DFT results

| Crystal | Space group | System | Method | Result |
|---|---|---|---|---|
| NaCu3Ru2S6 | C2/m | +1.12% shear strain between [100] and [010] | PET-OMat-S (machine-learned potential) | energy relative to the unstrained structure -0.854 meV atom⁻¹; shear component of the stress tensor -0.070 GPa |
| Co3Ni2Si10 | C2/m | +2.4% biaxial strain in the (001) plane, other dimensions held | MACE-MPA-0 (machine-learned potential) | energy relative to the unstrained structure 17.84 meV atom⁻¹; average in-plane stress (tensile positive) 8.342 GPa |
| NaBiS₂ (sodium bismuth sulfide) | R3̄m, rhombohedral | uniaxially strained by +3% along [112̄0] | PET-MAD-S 1.6 (machine-learned potential) | energy relative to the unstrained structure 4.739 meV atom⁻¹; uniaxial stress (tension positive) 2.124 GPa |
| In₃GaAl₂Sb₆ | Cm, monoclinic | uniaxially strained by -2.4% along [100] | PBEsol | energy relative to the unstrained structure 4.347 meV atom⁻¹; uniaxial stress (tension positive) -1.798 GPa |